Ti-substituted Hf$_{0.25}$Zr$_{0.75}$O$_2$ (monoclinic, P21/c) with a Ti cation fraction of 3.12%, stress-free, one quasi-random Zr24Hf7TiO64 cell by r2SCAN (remark: not checked against measurements) => shortest lattice parameter of the pseudocubic cell 5.135 Å, intermediate pseudo-cubic cell parameter 5.205 Å, longest pseudocubic lattice parameter 5.318 Å
Ti:HfO$_2$ in the non-polar Pbcn phase, 6.25% Ti on cation sites, clamped to the polar phase's (001) plane at +1% biaxial strain, in its own lowest orientation, one quasi-random Hf30Ti2O64 cell by r2SCAN+rVV10 (remark: not checked against measurements) => shortest lattice parameter of the pseudocubic cell 5.048 Å, intermediate pseudo-cubic cell parameter 5.274 Å, longest pseudocubic lattice parameter 5.549 Å
tetragonal (P42/nmc) HfO2 with Al on 3.12% of the cation sites and P on 3.12% of the cation sites, stress-free, one quasi-random Hf30AlPO64 cell by PBEsol (remark: not checked against measurements; the tetragonal cell is distorted, and is tetragonal only on average) => shortest lattice parameter of the pseudocubic cell 5.041 Å, intermediate pseudo-cubic cell parameter 5.041 Å, longest pseudocubic lattice parameter 5.169 Å
antipolar Pbca-ZrO$_2$ with 6.25% of the host cations replaced by lutetium and 1.56% of the oxygen sites left vacant to compensate, clamped to the polar phase's (001) plane at 0% biaxial strain, in its own lowest orientation, one quasi-random Zr30Lu2O63 cell by r2SCAN (remark: not checked against measurements) => shortest lattice parameter of the pseudocubic cell 5.064 Å, intermediate pseudo-cubic cell parameter 5.082 Å, longest pseudocubic lattice parameter 5.289 Å
tetragonal polymorph of Hf$_{0.5}$Zr$_{0.5}$O$_2$ (P42/nmc) with 3.12% of its cation sites taken by Ge and 3.12% by Ce, stress-free, one quasi-random Hf15Zr15GeCeO64 cell by HSE06 (remark: not checked against measurements) => shortest lattice parameter of the pseudocubic cell 5.073 Å, intermediate pseudo-cubic cell parameter 5.075 Å, longest pseudocubic lattice parameter 5.207 Å
non-polar orthorhombic (Pbcn) HfO2 with Ba on 6.25% of the cation sites and Nb on 12.5% of the cation sites, stress-free, one quasi-random Hf26Nb4Ba2O64 cell by LDA (remark: not checked against measurements) => shortest lattice parameter of the pseudocubic cell 4.918 Å, intermediate pseudo-cubic cell parameter 5.160 Å, longest pseudocubic lattice parameter 5.576 Å
Al,Ti-codoped t-Hf$_{0.5}$Zr$_{0.5}$O$_2$ (P42/nmc) with 6.25% Al and 3.12% Ti on the cation sublattice and 1.56% of O sites vacant for charge compensation, stress-free, one quasi-random Zr15Hf14Al2TiO63 cell by PBEsol (remark: not checked against measurements; the tetragonal cell is distorted, and is tetragonal only on average) => shortest lattice parameter of the pseudocubic cell 5.046 Å, intermediate pseudo-cubic cell parameter 5.054 Å, longest pseudocubic lattice parameter 5.179 Å
polar Pca2₁ phase of HfO$_2$ with 6.25 cat.% Sc and compensating vacancies on 1.56% of O sites, clamped to the polar phase's (001) plane at -1% biaxial strain, in its own lowest orientation, one quasi-random Hf30Sc2O63 cell by LDA (remark: not checked against measurements) => shortest lattice parameter of the pseudocubic cell 4.927 Å, intermediate pseudo-cubic cell parameter 5.043 Å, longest pseudocubic lattice parameter 5.123 Å